Relaxed structures from a DFT study of interstitial H near the interface of Al2SiO5 on GaN(0001)

They can include metastable forms and reference structures, such as a clean host or a free molecule. Learned potentials proposed many of the starting structures, and made any amorphous part.

A periodic cell (Al30Ga75H5N75O76Si15, charge +1), relaxed in r2SCAN:
276
Lattice="11.4785 0 0 -0.4415 11.47 0 0.5053 -0.5656 23.5528" pbc="T T T"
N 3.584 0.914 0.018
N 10.271 7.829 0.045
N 7.229 8.596 0.043
N 0.985 10.122 0.028
N 0.467 1.651 0.059
N 2.691 3.951 0.072
N 8.069 5.537 0.066
N 9.375 10.858 0.077
Ga 8.449 0.693 0.529
Ga 5.38 1.487 0.485
Ga 3.629 7.52 0.536
Ga 7.561 3.73 0.569
Ga 4.507 4.501 0.56
Ga 1.404 5.28 0.611
Ga 9.87 5.991 0.599
Ga 6.689 6.813 0.62
Ga 0.572 8.318 0.643
Ga 5.837 9.817 0.567
Ga 2.807 10.544 0.587
Ga 2.244 2.183 0.685
Ga 10.698 2.992 0.67
Ga 8.932 9.064 0.72
Ga -0.337 11.365 0.717
N 8.463 0.675 2.496
N 5.391 1.441 2.467
N 7.589 3.735 2.524
N 4.505 4.489 2.534
N 3.608 7.552 2.526
N 5.838 9.874 2.527
N 2.749 10.611 2.548
N 2.286 2.185 2.608
N 10.687 2.972 2.605
N 1.417 5.287 2.565
N 9.82 6.029 2.559
N 6.716 6.803 2.575
N 0.554 8.325 2.578
N 8.94 9.091 2.635
N -0.353 11.371 2.633
Ga 6.702 0.18 3.172
Ga 3.638 0.918 3.19
Ga 8.903 2.46 3.179
Ga 5.822 3.222 3.163
Ga 2.744 3.992 3.184
Ga 11.137 4.764 3.216
Ga 8.04 5.523 3.181
Ga 4.938 6.279 3.164
Ga 1.875 7.054 3.224
Ga 10.268 7.807 3.226
Ga 7.149 8.587 3.202
Ga 4.069 9.332 3.173
Ga 0.996 10.106 3.232
Ga 9.346 10.886 3.23
Ga 0.526 1.691 3.254
N 6.709 0.182 5.133
N 8.915 2.462 5.135
N 5.824 3.229 5.121
N 2.735 3.989 5.146
N 8.041 5.525 5.139
N 4.938 6.289 5.124
N 4.062 9.35 5.138
N 3.623 0.929 5.151
N 0.53 1.692 5.198
N 11.135 4.76 5.161
N 1.86 7.062 5.172
N 10.261 7.827 5.175
N 7.148 8.594 5.155
N 0.979 10.119 5.182
N 9.357 10.889 5.175
Ga 11.566 -0.092 5.831
Ga 8.472 0.689 5.793
Ga 5.382 1.455 5.775
Ga 2.303 2.209 5.805
Ga 10.68 2.977 5.786
Ga 7.588 3.738 5.762
Ga 4.501 4.511 5.765
Ga 1.425 5.272 5.79
Ga 9.81 6.038 5.777
Ga 6.699 6.8 5.76
Ga 3.635 7.567 5.789
Ga 0.547 8.34 5.824
Ga 8.917 9.097 5.792
Ga 5.818 9.866 5.785
Ga 2.747 10.617 5.815
N 8.483 0.693 7.747
N 5.369 1.467 7.725
N 10.686 2.982 7.741
N 7.589 3.74 7.719
N 4.493 4.517 7.72
N 1.425 5.281 7.74
N 9.822 6.046 7.723
N 6.694 6.803 7.712
N 3.636 7.571 7.739
N 8.92 9.099 7.749
N 5.812 9.874 7.743
N 11.555 -0.091 7.802
N 2.291 2.209 7.78
N 0.557 8.364 7.782
N 2.735 10.62 7.785
Ga 6.7 0.201 8.342
Ga 8.039 5.543 8.302
Ga 3.627 0.929 8.402
Ga 0.511 1.702 8.393
Ga 8.923 2.482 8.368
Ga 5.81 3.253 8.354
Ga 2.743 4.012 8.381
Ga 11.142 4.767 8.353
Ga 4.936 6.288 8.392
Ga 1.881 7.065 8.383
Ga 10.263 7.833 8.366
Ga 7.142 8.585 8.353
Ga 4.056 9.335 8.426
Ga 9.334 10.872 8.421
Ga 0.98 10.143 8.472
N 8.061 5.565 10.232
N 6.689 0.236 10.273
N 8.933 2.505 10.337
N 5.802 3.272 10.307
N 11.156 4.767 10.312
N 1.89 7.067 10.32
N 10.294 7.831 10.312
N 7.13 8.58 10.292
N 3.619 0.93 10.375
N 0.486 1.701 10.375
N 2.73 4.016 10.354
N 4.931 6.271 10.355
N 4.052 9.316 10.389
N 9.287 10.87 10.411
N 0.965 10.183 10.503
Ga 7.583 3.814 10.841
Ga 9.817 6.055 10.846
Ga 8.416 0.731 10.946
Ga 5.38 1.478 10.931
Ga 2.277 2.221 10.871
Ga 1.427 5.314 10.946
Ga 6.706 6.795 10.889
Ga 0.575 8.33 10.946
Ga 5.832 9.89 10.891
Ga 11.462 -0.06 11.04
Ga 10.681 3.022 10.97
Ga 4.49 4.52 11.028
Ga 8.888 9.029 11.011
Ga 3.635 7.534 11.106
Ga 2.804 10.614 11.12
H 8.97 8.692 12.499
O 6.023 10.309 12.611
O 7.542 3.872 12.693
O 9.784 5.699 12.699
O 6.854 6.469 12.686
O 8.304 1.125 12.83
O 5.419 1.824 12.804
O 2.219 2.123 12.753
O 0.99 8.193 12.758
O 11.031 0.405 12.929
O 11.092 3.176 12.903
O 4.157 4.188 12.901
O 1.193 5.473 12.852
O 3.586 7.107 12.893
O 3.317 10.591 12.896
Al 7.067 2.31 13.392
Al 0.615 1.791 13.471
Al 11.143 4.868 13.467
Al 8.182 5.464 13.501
Al 3.85 2.276 13.609
Al 2.157 6.691 13.771
Al 9.437 0.229 13.863
Si 6.437 10.102 14.112
O 8.135 10.153 14.055
Si 0.561 8.84 14.179
Al 6.363 7.088 14.297
Si 4.293 4.804 14.425
O 10.5 8.914 14.446
O 1.33 10.235 14.428
Si 2.848 10.869 14.396
O 8.137 7.084 14.644
O 3.326 0.982 14.709
O 5.951 8.687 14.691
O 5.576 5.631 14.836
O 8.736 4.511 14.878
Al 8.852 8.676 14.872
O 7.108 2.43 15.062
O 4.116 3.293 15.125
O 2.96 5.542 15.081
O 1.166 7.566 15.084
O 6.47 -0.231 15.151
O 0.578 1.599 15.19
O 11.197 5.274 15.244
H 10.689 1.311 15.354
O 9.716 0.953 15.504
O 3.557 10.34 15.833
Si 9.767 4.795 16.008
Al 0.117 6.766 16.425
O 8.719 9.383 16.415
Si 6.63 2.449 16.545
Al 1.129 0.845 16.631
Al 5.634 -0.342 16.657
Al 3.624 2.417 16.722
O 5.264 1.537 16.795
O 10.15 3.394 16.806
O 1.791 3.478 16.848
Al 2.806 5.062 16.928
O 0.795 10.594 16.877
O 9.712 6.134 16.953
Al 9.449 1.543 17.231
O 6.589 3.892 17.21
O 2.718 0.999 17.355
O 1.468 6.157 17.412
O 11.181 8.161 17.389
Al 2.685 10.641 17.408
O 7.671 1.541 17.479
Al 0.284 3.278 17.668
O 3.986 3.891 17.749
O 3.894 6.61 17.672
O 6.726 6.783 17.726
Si 8.175 9.744 17.838
O 6.557 10.144 17.76
O 11.352 1.419 17.878
Si 0.411 9.431 17.967
Al 8.442 6.729 18.234
O 2.044 9.055 18.193
O 4.239 10.819 18.214
O 9.36 -0.211 18.277
Si 5.328 6.898 18.504
Al 2.416 7.314 18.45
Al 5.548 4.08 18.59
O 8.471 8.455 18.783
O 9.199 2.5 19.119
O 11.343 4.105 19.127
O 8.832 5.263 19.234
O 4.967 8.304 19.246
Al 5.455 10.053 19.215
O 11.245 10.203 19.193
Al 10.769 0.164 19.275
Al 7.54 1.712 19.366
O 5.38 5.586 19.535
O 6.212 2.817 19.623
Si 9.768 4.027 19.576
O 7.076 0.088 19.988
O 2.045 6.942 20.049
O 10.675 0.904 20.921
O 5.345 10.006 21.076
O 10.103 3.699 21.196
O 1.726 -0.396 21.285
O 7.754 2.044 21.258
O 1.426 2.547 21.283
O 2.313 4.716 21.295
O 9.363 7.294 21.275
O 6.344 7.497 21.335
O 8.037 9.84 21.328
O 4.627 2.655 21.393
O 11.685 5.975 21.431
O 0.225 8.615 21.435
O 2.919 9.025 21.351
Si 6.267 2.954 21.483
Al 0.448 4.206 21.535
O 6.724 4.495 21.479
Al 5.673 5.871 21.496
Si 2.434 6.341 21.486
O 4.055 6.669 21.484
Al 4.6 8.429 21.536
Si 6.749 10.778 21.481
Al 9.466 2.089 21.664
Al 7.919 8.128 21.702
Al 0.847 0.979 21.762
Al 3.053 3.201 21.777
Si 10.85 7.287 21.835
Si 1.506 9.567 21.806
H 4.037 0.344 22.55
H 8.518 4.979 22.599
H 9.878 10.218 22.611
N 7.178 -0.349 23.245
N 2.302 6.509 23.349
N 6.331 2.675 23.381
N 9.462 1.91 23.501
N 11.675 4.144 23.484
N 5.469 5.705 23.515
N 4.62 8.726 23.491

A periodic cell (Al30Ga75H5N75O76Si15, charge -1), relaxed in r2SCAN:
276
Lattice="11.4785 0 0 -0.4415 11.47 0 0.5053 -0.5656 23.5528" pbc="T T T"
N 3.589 0.913 0.026
N 0.472 1.656 0.037
N 1 10.124 0.035
N 2.713 3.949 0.073
N 8.091 5.551 0.057
N 10.296 7.843 0.055
N 9.384 10.877 0.054
Ga 8.449 0.726 0.466
Ga 5.385 1.489 0.497
Ga 7.577 3.73 0.522
Ga 3.656 7.519 0.521
Ga 5.863 9.829 0.518
Ga 10.687 2.99 0.629
Ga 4.529 4.503 0.561
Ga 1.434 5.282 0.621
Ga 9.888 6.002 0.598
Ga 6.72 6.848 0.577
Ga 0.596 8.322 0.649
Ga 2.829 10.539 0.576
Ga 2.244 2.182 0.674
Ga 8.928 9.08 0.674
Ga -0.327 11.375 0.698
N 8.476 0.692 2.462
N 5.4 1.448 2.48
N 7.606 3.745 2.501
N 4.521 4.5 2.541
N 3.627 7.559 2.524
N 5.857 9.881 2.505
N 2.767 10.617 2.545
N 2.299 2.192 2.604
N 10.697 2.98 2.582
N 1.438 5.294 2.575
N 9.837 6.042 2.559
N 6.737 6.819 2.552
N 0.572 8.332 2.584
N 8.954 9.104 2.606
N -0.337 11.38 2.621
Ga 4.963 6.292 3.15
Ga 6.723 0.185 3.151
Ga 3.65 0.925 3.187
Ga 0.534 1.702 3.237
Ga 8.916 2.471 3.156
Ga 5.844 3.232 3.151
Ga 2.763 3.998 3.182
Ga 11.151 4.768 3.202
Ga 8.053 5.532 3.16
Ga 1.896 7.063 3.224
Ga 10.278 7.824 3.212
Ga 7.166 8.6 3.182
Ga 4.094 9.34 3.158
Ga 1.013 10.117 3.223
Ga 9.355 10.9 3.201
N 6.73 0.191 5.119
N 8.933 2.474 5.119
N 5.844 3.241 5.115
N 2.753 4 5.146
N 8.056 5.538 5.127
N 4.959 6.303 5.117
N 7.168 8.605 5.142
N 4.083 9.361 5.131
N 3.639 0.94 5.151
N 0.547 1.707 5.187
N 11.153 4.772 5.153
N 1.878 7.075 5.174
N 10.276 7.843 5.165
N 0.997 10.132 5.175
N 9.374 10.902 5.154
Ga 11.582 -0.078 5.819
Ga 8.492 0.701 5.781
Ga 5.404 1.464 5.768
Ga 2.32 2.221 5.804
Ga 10.695 2.99 5.779
Ga 7.61 3.749 5.754
Ga 4.521 4.524 5.758
Ga 1.442 5.284 5.787
Ga 9.826 6.052 5.766
Ga 6.718 6.814 5.756
Ga 3.655 7.579 5.787
Ga 0.562 8.354 5.821
Ga 8.933 9.114 5.785
Ga 5.841 9.877 5.777
Ga 2.765 10.626 5.81
N 8.507 0.706 7.732
N 5.394 1.476 7.72
N 10.704 2.999 7.734
N 7.613 3.752 7.71
N 4.512 4.535 7.713
N 1.445 5.299 7.738
N 9.838 6.063 7.713
N 6.712 6.82 7.711
N 3.652 7.584 7.738
N 8.938 9.12 7.741
N 5.838 9.886 7.734
N 11.577 -0.073 7.786
N 2.315 2.226 7.776
N 0.57 8.38 7.779
N 2.755 10.628 7.778
Ga 6.732 0.21 8.347
Ga 5.831 3.27 8.346
Ga 8.057 5.555 8.301
Ga 3.648 0.937 8.398
Ga 0.531 1.718 8.393
Ga 8.944 2.488 8.374
Ga 2.764 4.031 8.387
Ga 11.16 4.785 8.352
Ga 4.953 6.303 8.399
Ga 1.895 7.085 8.392
Ga 10.274 7.851 8.367
Ga 7.167 8.601 8.364
Ga 4.085 9.348 8.424
Ga 9.361 10.894 8.427
Ga 0.995 10.162 8.475
N 8.074 5.573 10.227
N 6.728 0.24 10.272
N 8.957 2.504 10.335
N 5.821 3.294 10.289
N 11.177 4.794 10.304
N 1.895 7.097 10.328
N 10.293 7.851 10.309
N 7.161 8.593 10.305
N 3.643 0.933 10.367
N 0.514 1.728 10.357
N 2.755 4.044 10.358
N 4.942 6.289 10.362
N 4.09 9.327 10.377
N 9.329 10.895 10.399
N 0.98 10.207 10.493
Ga 7.608 3.813 10.837
Ga 9.829 6.072 10.846
Ga 5.413 1.49 10.902
Ga 2.304 2.237 10.87
Ga 6.723 6.806 10.896
Ga 5.86 9.905 10.921
Ga 8.456 0.722 11.006
Ga 10.705 3.042 10.971
Ga 1.445 5.339 10.965
Ga 0.569 8.361 10.957
Ga 8.915 9.07 11.032
Ga 11.49 -0.018 11.083
Ga 4.517 4.534 11.053
Ga 3.642 7.559 11.118
Ga 2.822 10.609 11.115
H 9.037 8.863 12.542
O 6.167 10.302 12.632
O 5.471 1.82 12.742
O 2.27 2.157 12.726
O 7.599 3.847 12.679
O 9.785 5.725 12.692
O 6.832 6.44 12.687
O 0.85 8.229 12.77
O 11.107 0.471 12.938
O 8.368 1.064 12.864
O 11.126 3.239 12.86
O 4.207 4.188 12.927
O 1.211 5.513 12.87
O 3.561 7.143 12.898
O 3.321 10.362 12.873
Al 7.126 2.271 13.385
Al 0.663 1.881 13.498
Al 11.15 4.91 13.472
Al 8.185 5.461 13.5
Al 3.908 2.26 13.594
Al 2.196 6.675 13.844
Al 9.596 0.303 14.098
Si 0.528 8.848 14.223
Si 6.5 10.117 14.165
Al 6.361 7.076 14.311
O 8.188 10.19 14.263
Si 2.859 10.791 14.348
O 1.277 10.281 14.388
Si 4.299 4.758 14.478
O 3.49 0.882 14.561
O 8.132 7.069 14.626
O 5.976 8.687 14.688
O 10.499 8.796 14.663
H 9.033 1.803 14.938
O 8.737 4.496 14.866
O 5.571 5.62 14.863
O 6.788 2.553 15
Al 8.825 8.652 15.033
O 4.03 3.253 15.144
O 2.977 5.539 15.114
O 1.223 7.604 15.11
O 6.432 -0.234 15.183
O 0.794 1.877 15.179
O 11.175 5.344 15.24
O 10.404 0.201 15.757
O 3.501 10.263 15.816
Si 9.76 4.808 16
Al 0.686 0.6 16.342
Al 0.108 6.8 16.449
Al 9.535 1.576 16.52
Si 6.6 2.43 16.542
Al 5.532 -0.38 16.659
O 10.162 3.373 16.726
O 8.575 9 16.679
Al 3.447 2.404 16.756
O 0.726 10.434 16.828
O 5.258 1.506 16.893
O 1.807 3.546 16.971
Al 2.805 5.071 17
O 9.651 6.107 16.973
O 2.496 0.939 17.153
O 7.86 1.591 17.331
O 6.627 3.857 17.254
Al 2.544 10.666 17.343
O 1.47 6.199 17.411
O 11.131 8.079 17.553
Al 0.271 3.149 17.655
O 3.876 6.596 17.708
O 6.665 6.759 17.723
O 4.008 3.866 17.767
O 6.43 10.062 17.785
O 11.228 1.382 17.851
Si 0.364 9.397 18.029
Si 8.037 9.622 18.032
Al 8.381 6.713 18.248
O 2.002 9.057 18.25
O 4.099 10.803 18.2
O 9.18 -0.435 18.528
Si 5.297 6.879 18.546
Al 2.399 7.338 18.462
Al 5.563 4.035 18.607
O 11.283 4.069 19.065
O 8.247 8.346 19.068
Al 10.661 0.183 19.191
Al 7.575 1.634 19.238
Al 5.322 10.076 19.227
O 11.236 10.266 19.205
O 8.805 5.284 19.278
O 4.901 8.277 19.314
O 9.122 2.528 19.464
O 6.26 2.761 19.617
Si 9.756 4.062 19.632
O 5.379 5.55 19.56
O 6.915 0.09 19.915
O 2.074 6.921 20.056
O 10.688 0.902 20.885
O 5.319 10.008 21.101
O 1.782 -0.385 21.308
O 1.431 2.55 21.294
O 10.15 3.788 21.259
O 2.332 4.704 21.318
O 9.408 7.299 21.293
O 6.359 7.467 21.319
O 8.009 9.935 21.317
O 7.662 1.847 21.362
O 4.625 2.592 21.377
O 0.243 8.636 21.436
O 2.929 8.989 21.37
Si 6.704 10.859 21.448
Al 9.43 2.115 21.495
Si 6.271 2.871 21.459
O 6.722 4.422 21.481
Al 5.698 5.833 21.491
O 0.28 5.999 21.469
Si 2.44 6.332 21.499
O 4.07 6.637 21.511
Al 7.94 8.183 21.515
Al 4.622 8.396 21.503
Al 0.469 4.211 21.58
Al 0.83 0.97 21.719
Al 3.067 3.181 21.776
Si 10.888 7.302 21.848
Si 1.532 9.574 21.809
H 4.047 0.349 22.558
H 8.57 4.997 22.588
H 9.894 10.245 22.586
N 7.158 -0.345 23.253
N 9.471 1.933 23.412
N 6.322 2.672 23.405
N 2.325 6.507 23.371
N 11.704 4.158 23.515
N 5.499 5.7 23.517
N 7.752 8.053 23.513
N 4.636 8.718 23.486

A periodic cell (Al30Ga75H5N75O76Si15, net moment 1 μB), relaxed in r2SCAN:
276
Lattice="11.4785 0 0 -0.4415 11.47 0 0.5053 -0.5656 23.5528" pbc="T T T"
N 3.613 0.936 0.043
N 8.11 5.548 0.041
N 1.045 10.14 0.045
N 9.421 10.875 0.042
N 0.496 1.677 0.063
N 2.731 3.961 0.107
N 10.347 7.845 0.071
Ga 8.496 0.734 0.447
N 4.99 6.287 0.355
Ga 5.422 1.475 0.484
Ga 7.597 3.726 0.507
Ga 5.945 9.834 0.511
Ga 9.909 6.009 0.618
Ga 6.808 6.879 0.604
Ga 3.628 7.611 0.558
Ga 8.936 9.077 0.642
Ga 2.852 10.589 0.617
Ga 2.263 2.19 0.706
Ga 10.712 3.008 0.651
Ga 4.512 4.451 0.671
Ga 1.466 5.305 0.657
Ga 0.626 8.346 0.683
Ga -0.303 11.385 0.703
N 8.5 0.695 2.448
N 5.427 1.442 2.476
N 7.624 3.745 2.499
N 5.885 9.882 2.504
N 2.316 2.195 2.63
N 10.716 2.988 2.596
N 4.528 4.488 2.619
N 1.458 5.301 2.603
N 9.852 6.042 2.569
N 6.766 6.814 2.581
N 3.642 7.584 2.553
N 0.592 8.339 2.607
N 8.974 9.103 2.591
N 2.788 10.625 2.569
N -0.318 11.381 2.625
Ga 6.751 0.184 3.151
Ga 3.677 0.933 3.205
Ga 8.932 2.469 3.16
Ga 5.874 3.218 3.173
Ga 2.763 3.994 3.231
Ga 11.166 4.773 3.224
Ga 8.073 5.521 3.182
Ga 4.983 6.299 3.174
Ga 10.289 7.829 3.219
Ga 7.193 8.603 3.191
Ga 4.126 9.359 3.184
Ga 1.029 10.124 3.244
Ga 9.371 10.895 3.197
Ga 0.547 1.701 3.25
Ga 1.91 7.071 3.253
N 6.745 0.18 5.12
N 8.944 2.464 5.124
N 5.859 3.227 5.133
N 8.067 5.526 5.144
N 4.969 6.297 5.136
N 7.181 8.596 5.149
N 4.099 9.356 5.148
N 3.654 0.933 5.165
N 0.555 1.698 5.196
N 2.757 3.992 5.179
N 11.161 4.765 5.171
N 1.888 7.068 5.195
N 10.283 7.834 5.171
N 1.007 10.124 5.189
N 9.382 10.891 5.153
Ga 11.586 -0.087 5.823
Ga 8.502 0.69 5.786
Ga 5.421 1.448 5.781
Ga 2.326 2.207 5.815
Ga 10.703 2.979 5.79
Ga 7.624 3.737 5.769
Ga 4.533 4.513 5.771
Ga 1.448 5.278 5.811
Ga 9.833 6.046 5.782
Ga 6.73 6.807 5.771
Ga 3.666 7.573 5.803
Ga 0.565 8.345 5.831
Ga 8.942 9.104 5.795
Ga 5.859 9.868 5.789
Ga 2.776 10.617 5.822
N 8.505 0.686 7.739
N 5.405 1.451 7.732
N 10.708 2.977 7.745
N 7.62 3.733 7.723
N 4.515 4.514 7.726
N 9.837 6.047 7.729
N 6.714 6.803 7.727
N 3.654 7.565 7.75
N 5.847 9.865 7.745
N 11.575 -0.091 7.786
N 2.315 2.204 7.781
N 1.446 5.282 7.758
N 0.562 8.357 7.787
N 8.938 9.099 7.752
N 2.756 10.605 7.788
Ga 5.837 3.248 8.348
Ga 8.057 5.536 8.314
Ga 6.737 0.181 8.366
Ga 3.652 0.919 8.388
Ga 0.535 1.694 8.398
Ga 8.946 2.465 8.381
Ga 2.763 4.004 8.39
Ga 11.157 4.765 8.357
Ga 4.954 6.284 8.408
Ga 1.894 7.073 8.398
Ga 10.269 7.832 8.387
Ga 7.17 8.581 8.386
Ga 4.095 9.327 8.426
Ga 9.36 10.874 8.424
Ga 0.985 10.137 8.466
N 8.065 5.544 10.243
N 6.728 0.198 10.301
N 8.955 2.473 10.347
N 5.821 3.263 10.291
N 11.165 4.765 10.307
N 1.886 7.081 10.335
N 10.277 7.824 10.337
N 7.156 8.564 10.333
N 3.646 0.906 10.35
N 0.519 1.689 10.37
N 2.742 3.998 10.363
N 4.932 6.263 10.373
N 4.093 9.302 10.377
N 9.32 10.869 10.388
N 0.954 10.168 10.481
Ga 7.604 3.782 10.845
Ga 5.412 1.46 10.891
Ga 2.309 2.191 10.886
Ga 1.44 5.312 10.939
Ga 9.819 6.039 10.859
Ga 6.714 6.775 10.914
Ga 8.46 0.693 11.008
Ga 10.708 3.007 10.96
Ga 4.507 4.498 11.035
Ga 0.555 8.329 10.974
Ga 5.856 9.872 10.963
Ga 2.794 10.583 11.036
Ga 11.471 -0.057 11.078
Ga 3.634 7.539 11.121
Ga 8.907 9.054 11.052
H 9.027 8.961 12.577
O 5.473 1.769 12.735
O 7.599 3.795 12.69
O 9.775 5.671 12.706
O 6.812 6.392 12.707
O 6.11 10.171 12.711
O 2.304 1.96 12.755
O 11.16 3.177 12.848
O 1.196 5.503 12.822
O 0.782 8.182 12.815
O 3.16 10.322 12.811
O 11.043 0.413 12.94
O 8.334 0.978 12.881
O 4.166 4.123 12.887
O 3.518 7.155 12.907
Al 7.12 2.223 13.386
Al 11.17 4.854 13.434
Al 0.646 1.788 13.481
Al 8.173 5.414 13.514
Al 3.926 2.176 13.6
Al 2.106 6.716 13.805
Al 9.54 0.227 14.119
Al 6.304 7.003 14.329
Si 0.406 8.83 14.251
Si 6.42 10.036 14.257
O 1.095 10.318 14.342
Si 2.7 10.705 14.274
Si 4.19 4.726 14.418
O 8.104 10.127 14.448
O 3.749 0.718 14.633
O 8.078 6.992 14.668
O 10.39 8.775 14.727
O 5.467 5.562 14.848
O 5.939 8.601 14.804
O 8.719 4.44 14.881
H 8.886 1.702 14.969
O 6.719 2.51 14.993
O 2.866 5.51 15.033
O 0.886 1.75 15.143
O 3.901 3.221 15.101
O 1.137 7.613 15.144
O 6.33 -0.279 15.223
O 11.234 5.226 15.193
Al 8.734 8.557 15.161
O 3.265 10.089 15.708
O 10.368 0.22 15.776
Si 9.826 4.724 15.939
Al 4.952 0.001 16.186
Al 0.642 0.547 16.355
Al 9.423 1.541 16.528
Si 6.553 2.476 16.541
Al 0.083 6.781 16.518
O 10.16 3.28 16.681
Al 3.311 2.457 16.751
O 5.127 1.677 16.862
O 1.746 3.525 16.891
Al 2.731 5.081 16.895
O 9.773 6.059 16.889
O 8.598 8.623 16.902
O 0.638 10.371 16.872
O 2.527 0.862 17.076
O 6.564 3.919 17.213
Al 2.457 10.552 17.306
O 7.786 1.66 17.393
O 1.487 6.22 17.431
O 3.894 6.561 17.405
Al 0.247 3.115 17.642
O 6.742 6.837 17.568
O 11.108 8.029 17.692
O 3.89 3.897 17.752
O 11.33 1.357 17.898
O 4.126 10.797 17.914
Al 8.49 6.81 18.061
Si 0.352 9.355 18.126
O 6.647 9.944 18.133
Si 5.296 6.906 18.202
Si 8.173 9.524 18.204
O 2.009 9.033 18.258
Al 2.55 7.344 18.419
O 8.973 10.915 18.434
Al 5.454 4.039 18.52
O 11.32 4.187 18.942
O 4.692 8.197 19.016
Al 5.186 9.906 18.979
Al 10.757 0.189 19.231
O 8.832 5.372 19.192
Al 7.599 1.931 19.315
O 5.344 5.638 19.307
O 8.393 8.228 19.258
O 11.346 10.268 19.323
O 9.216 2.647 19.392
Si 9.828 4.184 19.574
O 6.186 2.934 19.655
O 2.256 6.906 20.018
O 7.407 0.471 20.25
O 5.433 10.064 20.831
O 10.716 0.983 20.887
Al 5.605 6.055 21
Al 8.077 8.134 21.131
O 10.277 3.908 21.197
O 6.381 7.587 21.163
O 1.797 -0.331 21.35
O 1.471 2.591 21.322
O 2.467 4.715 21.342
O 9.518 7.171 21.33
O 2.994 9.116 21.329
O 8.116 9.87 21.299
O 4.625 2.416 21.433
O 7.771 2.595 21.415
O 0.32 8.641 21.445
Si 6.84 10.827 21.391
Al 9.485 2.259 21.487
O 0.507 6.062 21.507
Si 2.451 6.348 21.509
Si 6.18 3.011 21.567
Al 0.567 4.237 21.619
O 4.118 6.748 21.61
Al 4.656 8.549 21.588
Al 0.842 1.02 21.75
O 6.137 4.63 21.703
Al 3.128 3.166 21.811
Si 1.576 9.627 21.822
Si 10.987 7.304 21.882
H 4.064 0.389 22.576
H 8.631 5.032 22.574
H 9.922 10.243 22.574
N 7.209 -0.344 23.194
N 9.511 1.95 23.401
N 2.366 6.536 23.404
N 6.309 2.694 23.462
N 11.739 4.182 23.53
N 7.772 8.029 23.485
N 4.683 8.793 23.493
